Relaxed structures from a DFT study of an N vacancy near the interface of Si3N4 on the polar faces of GaN

They can include metastable forms and reference structures, such as a clean host or a free molecule. Learned potentials proposed many of the starting structures, and made any amorphous part.

A periodic cell (Ga75H21N145Si50, charge +2, net moment 1 μB), relaxed in r2SCAN:
291
Lattice="11.4786 0 0 -0.4415 11.4701 0 -0.2932 -0.2245 23.9293" pbc="T T T"
H 7.198 10.314 0.03
N 10.159 1.214 0.439
N 0.024 6.604 0.557
N 9.177 4.388 0.698
N 1.687 0.42 0.821
N 6.987 1.955 0.776
N 0.754 3.549 0.847
N 6.116 4.967 0.766
N 3.049 5.768 0.839
N 2.164 8.848 0.836
N 10.538 9.621 0.776
N 4.308 11.096 0.826
N 3.832 2.704 0.853
N 8.296 7.343 0.919
N 5.256 8.072 0.892
N 7.412 10.397 1.011
Ga 8.727 2.487 1.269
Ga 9.231 10.955 1.319
Ga 0.402 1.658 1.371
Ga 5.691 3.156 1.425
Ga 10.943 4.856 1.441
Ga 4.735 6.258 1.423
Ga 1.783 7.021 1.375
Ga 10.124 7.832 1.356
Ga 0.838 10.174 1.392
Ga 6.54 0.276 1.484
Ga 3.356 0.895 1.487
Ga 2.577 4.088 1.476
Ga 7.835 5.554 1.465
Ga 3.91 9.326 1.509
Ga 6.991 8.605 1.56
N 0.35 1.738 3.333
N 8.787 2.504 3.266
N 10.959 4.83 3.345
N 1.685 7.087 3.346
N 10.098 7.844 3.305
N 9.213 10.936 3.287
N 6.53 0.202 3.415
N 3.463 0.95 3.417
N 5.649 3.258 3.37
N 2.563 4.005 3.406
N 7.865 5.548 3.374
N 4.804 6.316 3.379
N 3.904 9.365 3.416
N 0.808 10.125 3.356
N 6.996 8.612 3.456
Ga 1.671 0.449 3.997
Ga 10.083 1.235 3.986
Ga 7.007 2 3.975
Ga 3.893 2.739 4.032
Ga 0.796 3.509 3.997
Ga 9.2 4.27 3.985
Ga 6.094 5.033 4.02
Ga 3.016 5.81 3.99
Ga -0.06 6.603 4.016
Ga 8.342 7.334 4.014
Ga 2.113 8.861 4.018
Ga 10.522 9.646 3.97
Ga 7.453 10.424 4.008
Ga 5.225 8.083 4.056
Ga 4.337 11.158 4.06
N 10.082 1.234 5.941
N 7 1.999 5.933
N 0.799 3.524 5.944
N 9.203 4.286 5.928
N 3.014 5.816 5.943
N 8.332 7.35 5.947
N 10.515 9.655 5.922
N 1.677 0.468 5.96
N 3.893 2.755 5.977
N 6.107 5.044 5.955
N -0.078 6.592 5.956
N 5.222 8.103 5.981
N 2.121 8.882 5.959
N 7.448 10.421 5.951
N 4.336 11.17 5.996
Ga 6.557 0.217 6.587
Ga 3.44 0.976 6.608
Ga 0.365 1.749 6.604
Ga 8.759 2.507 6.577
Ga 5.666 3.26 6.583
Ga 2.564 4.039 6.589
Ga 10.966 4.8 6.584
Ga 7.875 5.565 6.563
Ga 4.777 6.312 6.593
Ga 1.7 7.094 6.585
Ga 10.086 7.886 6.59
Ga 6.998 8.632 6.57
Ga 3.888 9.375 6.594
Ga 0.795 10.155 6.598
Ga 9.208 10.924 6.597
N 6.547 0.212 8.548
N 8.755 2.521 8.524
N 5.66 3.263 8.533
N 2.565 4.044 8.548
N 10.975 4.807 8.535
N 7.87 5.585 8.5
N 4.781 6.311 8.534
N 1.701 7.103 8.522
N 10.083 7.919 8.535
N 6.991 8.644 8.508
N 3.887 9.369 8.527
N 3.441 0.984 8.573
N 0.372 1.763 8.571
N 0.798 10.161 8.562
N 9.207 10.937 8.554
Ga 9.19 4.32 9.128
Ga 6.119 5.047 9.149
Ga -0.077 6.622 9.114
Ga 8.316 7.372 9.131
Ga 5.231 8.103 9.133
Ga 4.325 11.142 9.129
Ga 1.67 0.464 9.203
Ga 10.077 1.255 9.177
Ga 6.993 2.005 9.155
Ga 3.891 2.787 9.169
Ga 0.821 3.545 9.227
Ga 3.011 5.828 9.182
Ga 2.128 8.878 9.189
Ga 10.524 9.689 9.248
Ga 7.443 10.408 9.167
N -0.101 6.661 11.03
N 10.071 1.284 11.121
N 6.999 1.997 11.116
N 9.177 4.358 11.059
N 6.122 5.016 11.099
N 3.008 5.837 11.128
N 8.314 7.397 11.055
N 5.25 8.083 11.057
N 2.131 8.869 11.126
N 7.433 10.416 11.139
N 4.289 11.11 11.089
N 1.68 0.467 11.197
N 3.888 2.786 11.156
N 0.825 3.571 11.234
N 10.522 9.758 11.27
Ga 6.5 0.192 11.641
Ga 3.462 0.972 11.564
Ga 10.937 4.901 11.636
Ga 8.769 2.583 11.702
Ga 5.68 3.25 11.728
Ga 7.848 5.639 11.726
Ga 4.792 6.306 11.717
Ga 1.646 7.078 11.738
Ga 10.062 7.923 11.729
Ga 6.978 8.621 11.726
Ga 0.346 1.762 11.833
Ga 3.92 9.294 11.783
Ga 9.133 11.035 11.822
Ga 2.599 4.106 11.903
Ga 0.879 10.134 11.901
H 0.285 1.565 13.384
N 6.197 0.161 13.492
H 3.799 1.169 13.452
N 8.931 2.94 13.575
N 10.755 5.214 13.577
N 5.105 6.117 13.604
N 1.323 7.145 13.649
N 9.934 7.841 13.639
N 6.931 8.343 13.65
N 3.972 8.619 13.609
N 8.054 5.77 13.66
N 5.543 3.084 13.818
N 3.014 4.323 13.779
N 1.469 9.88 13.781
N 9.072 0.053 13.859
H -0.023 4.571 13.969
H 6.532 3.168 14.082
Si 9.132 4.57 14.095
Si 5.124 1.261 14.237
Si -0.262 6.859 14.231
Si 8.337 7.42 14.153
Si 5.347 7.71 14.177
Si 2.364 8.419 14.194
Si 4.638 4.672 14.305
H 0.547 2.726 14.425
H 9.32 10.968 14.41
Si 7.012 11.246 14.549
Si 8.958 1.711 14.747
N 0.631 3.466 15.133
Si 2.228 4.01 15.235
Si 0.889 10.468 15.204
N 7.451 1.35 15.473
N 1.61 0.646 15.578
N 10.676 10.604 15.659
N 4.74 0.587 15.837
N 3.331 2.756 15.818
N 9.256 4.295 15.766
N 10.257 1.834 15.892
N 5.593 7.818 15.901
N 8.423 7.852 15.888
N -0.383 6.786 16.014
N 6.802 10.395 15.995
N 4.804 4.816 16.066
Si 10.707 3.47 16.155
Si -0.019 0.741 16.291
Si 3.075 1.176 16.267
Si 7.012 8.737 16.282
H 9.099 5.077 16.386
N 2.071 5.385 16.405
H 3.988 9.978 16.637
Si 6.453 0.645 16.686
Si 4.56 3.311 16.87
Si 9.773 7.533 16.887
N 1.195 9.679 16.865
Si 0.561 5.787 17.147
Si 3.59 5.415 17.2
Si -0.447 10.1 17.262
Si 4.947 8.046 17.427
N 3.865 9.36 17.446
N 5.78 2.243 17.57
N -0.309 4.213 17.602
H 6.593 2.841 17.761
H 6.839 5.959 17.806
N 2.663 1.318 17.92
Si 2.3 9.155 17.944
N -0.088 0.217 18.009
N 10.194 8.87 17.962
N 9.411 6.373 18.087
N 6.627 8.707 18.097
N 3.6 3.974 18.168
N 4.186 6.689 18.179
N 6.98 0.302 18.329
H 2.074 0.601 18.322
N 0.643 6.781 18.609
Si 7.939 5.931 18.78
H 8.712 2.115 18.855
Si 2.771 2.699 18.919
Si 7.292 10.368 18.903
N 9.708 2.176 19.04
Si 10.112 3.858 19.01
Si 5.82 1.228 19.308
N 8.376 4.374 19.346
Si 10.373 0.635 19.389
Si 10.588 6.475 19.363
N 8.943 10.621 19.477
N 2.059 8.815 19.577
Si 10.087 9.255 19.684
Si 6.476 8.076 19.83
Si 4.278 6.214 19.916
N 4.004 2.155 20.003
N 1.436 2.991 19.99
N 4.521 11.269 20
N 10.98 4.938 20.053
Si 1.572 7.202 20.071
N 5.442 4.866 20.194
N 7.518 6.83 20.221
N 2.574 5.815 20.307
N 9.92 7.711 20.329
N 6.656 9.707 20.341
N 6.442 2.467 20.38
N 4.868 7.886 20.373
N 2.135 0.28 20.539
Si 7.154 4.021 20.486
Si 1.15 4.595 20.64
N -0.093 9.863 20.715
Si 3.773 0.651 20.834
Si 4.928 3.325 20.784
Si 1.65 10.048 20.788
Si 4.744 9.675 20.912
N 10.98 0.919 21.113
Si 1.127 1.57 21.068
H -0.469 10.712 21.165
Si 8.721 7.318 21.489
N 0.697 7.324 21.634
H 0.146 8.183 21.587
N 3.113 9.86 21.805
Si 7.278 10.066 21.948
N 8.364 0.253 22.154
N 7.356 4.294 22.201
N 0.773 4.784 22.331
N 8.205 8.697 22.304
N 4.481 3.611 22.403
N 9.552 5.975 22.363
N 5.536 10.122 22.442
N 4.092 0.929 22.483
Si 9.801 1.234 22.523
N 10.113 3.005 22.519
H 7.581 0.768 22.582
N 1.664 2.262 22.551
H 5.462 6.093 22.558
Si -0.168 6.184 22.7
Si 8.966 4.36 22.869
Si 5.762 4.706 22.964
Si 4.065 10.83 23.036
Si 3.41 2.379 23.078
Si 0.37 3.316 23.067
H 1.939 8.621 23.746
H 10.187 9.385 23.685
H 7.944 7.272 23.84
H 4.993 7.9 23.803

A periodic cell (Ga75H21N145Si50, charge +3), relaxed in r2SCAN:
291
Lattice="11.4786 0 0 -0.4415 11.4701 0 -0.2932 -0.2245 23.9293" pbc="T T T"
H 7.281 10.361 0.024
N 10.157 1.232 0.451
N 0.035 6.645 0.572
N 9.198 4.411 0.717
N 1.688 0.44 0.84
N 6.992 1.984 0.797
N 6.153 5.012 0.809
N 2.17 8.87 0.846
N 10.543 9.645 0.797
N 4.306 11.123 0.8
N 3.826 2.723 0.886
N 0.763 3.572 0.869
N 3.064 5.788 0.872
N 8.314 7.369 0.944
N 5.265 8.099 0.902
N 7.424 10.419 1.019
Ga 8.735 2.509 1.275
Ga 9.24 10.979 1.342
Ga 0.402 1.681 1.382
Ga 5.697 3.189 1.434
Ga 4.753 6.28 1.448
Ga 1.793 7.041 1.391
Ga 10.14 7.856 1.378
Ga 0.843 10.194 1.408
Ga 6.551 0.298 1.477
Ga 3.355 0.918 1.502
Ga 2.58 4.11 1.504
Ga 10.957 4.885 1.456
Ga 7.867 5.579 1.499
Ga 3.917 9.354 1.504
Ga 7.004 8.629 1.566
N 8.795 2.516 3.282
N 10.107 7.86 3.333
N 9.222 10.947 3.312
N 6.536 0.211 3.418
N 3.471 0.958 3.435
N 0.356 1.748 3.351
N 5.657 3.274 3.385
N 2.57 4.019 3.434
N 10.969 4.845 3.366
N 7.88 5.563 3.408
N 4.814 6.332 3.409
N 1.695 7.102 3.373
N 3.911 9.379 3.421
N 0.817 10.134 3.379
N 7.002 8.626 3.469
Ga 1.677 0.46 4.009
Ga 10.088 1.248 4.002
Ga 7.014 2.011 3.98
Ga 3.905 2.751 4.041
Ga 0.802 3.518 4.011
Ga 9.21 4.277 4.002
Ga 6.105 5.043 4.037
Ga 3.025 5.821 4.008
Ga -0.051 6.615 4.035
Ga 8.35 7.35 4.033
Ga 2.125 8.874 4.035
Ga 10.531 9.659 3.991
Ga 7.457 10.438 4.018
Ga 5.232 8.1 4.071
Ga 4.349 11.168 4.07
N 7.004 2.001 5.946
N 9.208 4.285 5.949
N 1.683 0.465 5.98
N 10.084 1.235 5.962
N 3.905 2.757 5.987
N 0.805 3.52 5.96
N 6.114 5.045 5.977
N 3.02 5.816 5.974
N -0.069 6.593 5.986
N 8.336 7.356 5.971
N 5.226 8.11 6.011
N 2.132 8.884 5.997
N 10.525 9.659 5.954
N 7.451 10.425 5.968
N 4.346 11.168 6.016
Ga 6.565 0.224 6.605
Ga 3.449 0.981 6.611
Ga 0.367 1.746 6.617
Ga 8.759 2.505 6.595
Ga 5.673 3.258 6.602
Ga 2.572 4.026 6.599
Ga 10.972 4.791 6.591
Ga 7.881 5.565 6.577
Ga 4.788 6.31 6.604
Ga 1.707 7.089 6.596
Ga 10.091 7.888 6.603
Ga 7.007 8.639 6.586
Ga 3.901 9.385 6.617
Ga 0.803 10.16 6.616
Ga 9.207 10.926 6.613
N 8.754 2.508 8.55
N 10.98 4.789 8.544
N 7.875 5.578 8.521
N 6.996 8.643 8.533
N 6.551 0.212 8.572
N 3.448 0.984 8.561
N 0.372 1.741 8.584
N 5.666 3.253 8.558
N 2.567 4.016 8.56
N 4.79 6.3 8.556
N 1.709 7.089 8.575
N 10.09 7.912 8.554
N 3.893 9.372 8.596
N 0.815 10.147 8.627
N 9.2 10.922 8.577
Ga 9.194 4.306 9.137
Ga -0.094 6.594 9.111
Ga 8.319 7.363 9.141
Ga 5.252 8.082 9.136
Ga 2.136 8.86 9.123
Ga 1.706 0.482 9.231
Ga 10.077 1.238 9.192
Ga 6.994 1.999 9.194
Ga 3.899 2.76 9.211
Ga 0.82 3.52 9.233
Ga 6.128 5.028 9.169
Ga 3.027 5.782 9.177
Ga 7.433 10.409 9.204
Ga 4.325 11.187 9.162
Ga 10.514 9.682 9.263
N -0.119 6.617 11.027
N 10.056 1.247 11.138
N 9.178 4.34 11.069
N 6.127 5.011 11.133
N 3.02 5.762 11.122
N 8.327 7.385 11.066
N 5.263 8.056 11.077
N 4.287 11.16 11.101
N 1.714 0.486 11.178
N 6.996 1.996 11.175
N 3.904 2.757 11.171
N 0.812 3.535 11.244
N 7.401 10.406 11.191
N 10.512 9.747 11.285
N 2.191 8.795 11.56
Ga 6.479 0.213 11.733
Ga 8.778 2.567 11.717
Ga 10.928 4.851 11.665
Ga 7.863 5.623 11.737
Ga 4.789 6.281 11.709
Ga 1.611 6.878 11.714
Ga 10.074 7.903 11.737
Ga 4.058 9.373 11.673
Ga 0.339 1.724 11.836
Ga 5.662 3.243 11.771
Ga 6.999 8.593 11.756
Ga 3.463 0.984 11.876
Ga 2.601 4.016 11.899
Ga 0.805 10.257 11.907
Ga 9.104 11.014 11.858
H 3.61 1.124 13.445
H 0.275 1.399 13.367
Si 2.238 8.6 13.456
N 6.099 0.105 13.575
N 9.032 2.916 13.572
N 10.809 5.204 13.61
N 4.933 6.169 13.611
N 9.962 7.812 13.627
N 8.073 5.734 13.667
N 1.342 7.189 13.657
N 6.932 8.26 13.659
N 2.925 4.239 13.786
N 4.021 8.775 13.768
N 1.475 10.057 13.771
N 5.573 3.2 13.941
N 9.037 -0.02 13.957
H -0.003 4.525 14.01
H 6.542 3.495 14.128
Si 9.175 4.547 14.103
Si 8.374 7.387 14.159
H 4.158 9.697 14.201
Si 4.502 4.705 14.334
Si -0.24 6.855 14.271
Si 5.41 7.648 14.286
H 0.403 2.511 14.426
H 9.319 10.916 14.481
Si 5.681 1.424 14.645
Si 6.961 11.216 14.62
Si 8.903 1.692 14.747
N 0.528 3.266 15.104
Si 2.116 3.835 15.219
N 7.313 1.408 15.332
Si 0.99 10.541 15.275
N 1.625 0.723 15.692
N 10.776 10.566 15.719
N 9.229 4.252 15.765
N 8.484 7.851 15.856
N 6.567 10.201 15.908
N 4.699 0.563 15.975
N 10.137 1.731 15.992
N 3.382 2.872 15.982
N -0.421 6.779 16.026
N 5.691 7.662 16.012
N 4.605 5.046 16.072
Si 10.638 3.37 16.184
N 1.769 5.166 16.286
Si -0.049 0.699 16.374
Si 3.088 1.272 16.385
H 9.063 5.02 16.402
Si 7.074 8.623 16.369
N 1.396 9.664 16.79
Si 3.207 5.7 16.894
Si 9.785 7.552 16.92
Si 5.261 10.886 16.907
Si 4.547 3.599 17.03
H 6.404 2.272 17.052
Si 0.402 5.707 17.163
N 3.125 7.342 17.201
Si -0.232 10.038 17.302
Si 4.73 7.905 17.392
N 4.237 9.585 17.511
N 11.072 4.146 17.627
Si 2.588 8.944 17.733
N 5.708 2.56 17.755
H 6.909 5.872 17.785
N 2.602 1.573 18.001
N 10.32 8.853 17.975
N -0.034 0.155 18.081
N 9.415 6.379 18.112
N 7.114 8.768 18.095
N 6.855 0.123 18.186
N 3.568 4.436 18.295
H 1.954 0.901 18.404
H 8.935 2.027 18.425
N 0.624 6.684 18.625
Si 7.966 5.861 18.802
Si 7.322 10.312 18.894
Si 2.674 2.945 19.003
N 5.023 7.133 18.974
Si 6.001 1.371 19.099
N 9.71 2.103 19.083
Si 10.102 3.8 19.08
N 8.398 4.315 19.367
Si 10.577 6.477 19.405
N 2.149 8.806 19.432
Si 10.392 0.586 19.454
Si 6.468 7.918 19.508
Si 4.247 5.611 19.598
N 8.921 10.597 19.553
Si 10.11 9.248 19.663
N 4.949 0.151 19.873
N 1.264 3.057 19.987
Si 1.649 7.207 19.994
N 10.9 4.938 20.107
N 3.784 2.472 20.179
N 7.481 6.791 20.238
N 5.54 4.702 20.252
N 2.607 5.795 20.296
N 9.895 7.733 20.344
N 6.396 9.549 20.271
N 2.132 0.337 20.498
N 6.496 2.349 20.45
Si 7.195 3.94 20.498
N -0.01 9.862 20.616
Si 1.738 10.076 20.585
Si 1.066 4.645 20.675
Si 3.714 0.875 20.768
Si 4.858 10.237 20.833
Si 5.025 3.222 20.941
Si 1.107 1.606 21.074
N 10.992 0.909 21.154
H -0.381 10.648 21.165
Si 8.674 7.324 21.469
H 0.2 8.202 21.502
N 0.727 7.33 21.576
N 3.271 9.949 21.613
Si 7.275 10.076 21.901
N 8.405 0.244 22.125
N 7.392 4.262 22.217
N 8.15 8.71 22.276
N 4.039 1 22.448
N 0.761 4.834 22.37
N 9.54 6.018 22.388
N 5.606 10.438 22.393
H 7.598 0.765 22.487
Si 9.819 1.241 22.529
N 1.667 2.317 22.549
N 10.132 3.02 22.534
N 4.582 3.613 22.529
H 5.543 6.117 22.557
Si -0.17 6.243 22.7
Si 8.991 4.381 22.884
Si 5.831 4.735 23.006
Si 4.081 10.94 23.014
Si 3.4 2.441 23.109
Si 0.37 3.351 23.086
H 10.199 9.411 23.705
H 4.996 7.889 23.811
H 1.923 8.628 23.754
H 7.968 7.266 23.861

A periodic cell (Ga75H21N145Si50, charge +1), relaxed in r2SCAN:
291
Lattice="11.4786 0 0 -0.4415 11.4701 0 -0.2932 -0.2245 23.9293" pbc="T T T"
N 10.131 1.22 0.441
N -0.009 6.63 0.561
N 9.166 4.402 0.704
N 1.668 0.428 0.85
N 6.973 1.972 0.799
N 6.118 4.986 0.803
N 2.149 8.856 0.832
N 10.52 9.633 0.782
N 4.289 11.101 0.783
N 3.811 2.707 0.871
N 0.731 3.559 0.864
N 3.037 5.775 0.864
N 8.286 7.36 0.924
N 5.243 8.081 0.89
N 7.406 10.407 0.996
Ga 8.721 2.496 1.25
Ga 9.216 10.97 1.316
Ga 6.519 0.273 1.437
Ga 0.377 1.668 1.363
Ga 5.67 3.165 1.426
Ga 10.927 4.877 1.436
Ga 4.728 6.27 1.426
Ga 1.76 7.029 1.357
Ga 10.11 7.845 1.357
Ga 0.823 10.178 1.386
Ga 3.353 0.895 1.471
Ga 2.558 4.088 1.474
Ga 7.838 5.57 1.473
Ga 6.981 8.622 1.541
Ga 3.9 9.345 1.485
N 0.344 1.74 3.342
N 8.784 2.508 3.27
N 10.093 7.853 3.32
N 9.211 10.939 3.297
N 6.524 0.2 3.396
N 3.463 0.948 3.42
N 5.644 3.264 3.379
N 2.559 4.01 3.415
N 10.954 4.839 3.353
N 7.865 5.557 3.389
N 4.801 6.324 3.394
N 1.681 7.093 3.353
N 3.899 9.369 3.41
N 0.805 10.122 3.366
N 6.989 8.618 3.452
Ga 1.669 0.45 3.987
Ga 10.077 1.24 3.985
Ga 7.004 1.999 3.956
Ga 3.891 2.74 4.024
Ga 0.791 3.511 3.99
Ga 9.197 4.27 3.982
Ga 6.093 5.035 4.019
Ga 3.011 5.813 3.986
Ga -0.062 6.608 4.018
Ga 8.336 7.343 4.013
Ga 2.115 8.864 4.017
Ga 10.521 9.652 3.974
Ga 7.446 10.431 3.996
Ga 5.221 8.092 4.054
Ga 4.34 11.159 4.053
N 10.084 1.232 5.949
N 7.003 1.997 5.929
N 0.807 3.516 5.945
N 9.207 4.283 5.934
N 10.527 9.656 5.941
N 1.683 0.458 5.966
N 3.903 2.754 5.973
N 6.113 5.042 5.961
N 3.019 5.813 5.958
N -0.066 6.59 5.972
N 8.335 7.352 5.955
N 5.224 8.107 5.997
N 2.133 8.878 5.981
N 7.45 10.422 5.951
N 4.345 11.162 6.004
Ga 6.565 0.221 6.59
Ga 3.449 0.978 6.599
Ga 0.369 1.742 6.602
Ga 8.758 2.502 6.579
Ga 5.673 3.255 6.589
Ga 2.573 4.024 6.589
Ga 10.974 4.787 6.575
Ga 7.88 5.561 6.564
Ga 4.788 6.306 6.592
Ga 1.712 7.089 6.591
Ga 10.092 7.885 6.587
Ga 7.006 8.637 6.571
Ga 3.898 9.379 6.611
Ga 0.808 10.152 6.61
Ga 9.208 10.923 6.597
N 3.458 0.988 8.55
N 8.764 2.51 8.533
N 5.674 3.258 8.544
N 2.582 4.019 8.55
N 10.994 4.787 8.527
N 7.883 5.577 8.506
N 4.804 6.3 8.541
N 10.104 7.912 8.536
N 7.006 8.645 8.518
N 6.561 0.218 8.556
N 0.384 1.744 8.568
N 1.727 7.092 8.567
N 3.901 9.37 8.585
N 0.832 10.141 8.617
N 9.212 10.923 8.559
Ga 9.208 4.309 9.126
Ga -0.076 6.593 9.094
Ga 8.333 7.363 9.124
Ga 5.261 8.082 9.132
Ga 1.715 0.479 9.22
Ga 10.09 1.24 9.18
Ga 7.004 2.007 9.185
Ga 3.912 2.763 9.214
Ga 0.837 3.522 9.23
Ga 6.138 5.031 9.173
Ga 3.046 5.784 9.177
Ga 2.152 8.858 9.175
Ga 7.444 10.414 9.192
Ga 4.335 11.186 9.151
Ga 10.528 9.685 9.252
N -0.09 6.616 11.005
N 8.355 7.387 11.041
N 10.078 1.254 11.12
N 9.205 4.35 11.052
N 6.149 5.019 11.134
N 3.055 5.769 11.118
N 5.286 8.058 11.068
N 4.306 11.167 11.085
N 1.726 0.487 11.159
N 7.016 2.018 11.156
N 3.927 2.764 11.17
N 0.844 3.543 11.237
N 7.419 10.42 11.169
N 10.531 9.754 11.267
N 2.217 8.803 11.503
Ga 6.498 0.235 11.717
Ga 8.801 2.577 11.706
Ga 10.956 4.855 11.664
Ga 7.89 5.63 11.737
Ga 4.819 6.287 11.746
Ga 1.637 6.877 11.702
Ga 10.105 7.904 11.716
Ga 7.029 8.6 11.735
Ga 4.096 9.385 11.68
Ga 0.361 1.732 11.831
Ga 5.681 3.254 11.803
Ga 3.475 0.987 11.87
Ga 2.637 4.029 11.929
Ga 0.825 10.259 11.904
Ga 9.122 11.025 11.858
H 3.562 1.106 13.428
H 0.306 1.42 13.359
Si 2.28 8.593 13.441
N 6.124 0.164 13.547
N 9.086 2.927 13.548
N 10.855 5.208 13.601
N 4.991 6.189 13.645
N 1.383 7.188 13.629
N 10.016 7.812 13.594
N 6.988 8.27 13.615
N 8.126 5.744 13.655
N 4.059 8.794 13.741
N 2.963 4.312 13.793
N 1.502 10.036 13.75
N 9.074 -0.008 13.925
N 5.603 3.229 13.936
H 0.039 4.526 14.011
H 6.571 3.52 14.128
Si 9.223 4.553 14.099
Si 8.425 7.406 14.141
H 4.173 9.708 14.199
Si -0.197 6.861 14.269
Si 5.483 7.675 14.304
Si 4.537 4.743 14.406
H 0.5 2.535 14.459
H 9.334 10.91 14.458
Si 6.986 11.26 14.588
Si 5.711 1.458 14.662
Si 8.954 1.712 14.737
N 0.587 3.311 15.116
Si 2.171 3.905 15.244
N 7.363 1.444 15.3
Si 1.046 10.486 15.284
N 1.651 0.679 15.645
N 10.838 10.501 15.741
N 9.276 4.235 15.753
N 8.557 7.899 15.805
N 4.73 0.553 15.938
N 3.397 2.826 15.886
N 6.592 10.246 15.852
N 10.211 1.718 15.953
N -0.381 6.794 16.017
N 5.789 7.718 15.991
Si 10.694 3.363 16.187
N 4.64 5.003 16.151
Si 3.104 1.25 16.344
N 1.854 5.274 16.29
Si -0.001 0.654 16.36
H 9.1 4.993 16.401
Si 7.175 8.709 16.362
N 1.497 9.597 16.792
Si 9.817 7.58 16.911
Si 5.309 10.902 16.907
H 6.385 2.245 17.139
Si 4.483 3.52 17.066
Si 3.283 5.612 17.13
Si 0.455 5.722 17.158
Si -0.132 10.007 17.333
Si 4.977 7.905 17.495
N 4.31 9.579 17.502
N -0.375 4.158 17.623
N 3.363 7.255 17.552
H 6.898 5.87 17.686
N 5.632 2.485 17.789
Si 2.711 8.904 17.797
N 2.608 1.498 17.962
N 10.405 8.834 18
N 7.36 8.892 18.032
N 0.021 0.149 18.069
N 9.424 6.373 18.061
N 6.862 0.163 18.178
N 3.407 4.23 18.232
H 2.075 0.756 18.398
H 8.835 2.018 18.562
Si 7.931 5.911 18.731
N 0.645 6.654 18.654
Si 7.383 10.364 18.879
Si 2.652 2.879 18.971
N 9.721 2.119 19.056
Si 10.069 3.82 19.053
Si 5.897 1.282 19.156
N 8.352 4.356 19.347
Si 10.432 0.602 19.433
Si 10.552 6.481 19.382
Si 6.303 7.996 19.434
N 2.091 8.846 19.46
N 8.98 10.651 19.551
Si 10.092 9.263 19.666
N 4.936 -0.039 19.948
N 1.257 3.041 20.002
Si 1.601 7.25 20.027
N 10.87 4.939 20.098
N 7.415 6.827 20.108
N 3.765 2.364 20.154
N 6.505 9.641 20.208
N 5.399 4.873 20.302
N 9.849 7.728 20.314
N 6.39 2.453 20.411
N 2.574 5.861 20.447
N 2.114 0.324 20.52
Si 7.124 4.011 20.479
Si 4.28 6.2 20.526
N 4.792 7.823 20.509
Si 1.03 4.627 20.678
N -0.063 9.853 20.679
Si 1.68 10.072 20.661
Si 3.741 0.774 20.783
Si 4.904 3.311 20.846
Si 4.741 9.71 20.846
Si 1.111 1.597 21.08
N 10.983 0.922 21.158
H -0.444 10.645 21.207
Si 8.581 7.327 21.39
H 0.113 8.215 21.538
N 0.648 7.346 21.599
N 3.104 9.893 21.734
Si 7.194 10.022 21.825
N 8.339 0.219 22.116
N 7.336 4.29 22.212
N 8.108 8.68 22.273
N 0.7 4.821 22.371
N 9.48 6.009 22.36
N 5.512 10.168 22.391
H 7.54 0.739 22.496
N 4.057 0.959 22.468
Si 9.767 1.221 22.487
N 10.08 3.006 22.532
N 4.5 3.623 22.485
N 1.646 2.304 22.567
H 5.43 6.092 22.607
Si -0.241 6.235 22.672
Si 8.948 4.383 22.859
Si 5.776 4.691 23
Si 4.034 10.85 22.962
Si 3.39 2.396 23.083
Si 0.331 3.331 23.075
H 1.914 8.637 23.739
H 10.168 9.391 23.689
H 7.954 7.282 23.839
H 4.986 7.912 23.799
H 6.989 10.103 23.927
